TiAlN₂ [No. 141], B bound to the Al vacancy by PBEsol on rescaled r²SCAN geometries (remark: not checked against measurements; the lone vacancy reconstructs, with one Ti atom moved from its own site to a site of Al) → log10 of the vacancies per host atom needed to trap half of the B (100 °C) -56.4, log10 of the vacancies per host atom needed to trap half of the B (400 °C) -31.3, log10 of the vacancies per host atom needed to trap half of the B (800 °C) -19.7
TaN [P-62m], B trapped at a vacancy of N by r2SCAN meta-GGA (remark: not checked against measurements) → log10 of the vacancies per host atom needed to trap half of the B (100 °C) -63.5, log10 of the vacancies per host atom needed to trap half of the B (400 °C) -35.0, log10 of the vacancies per host atom needed to trap half of the B (800 °C) -21.7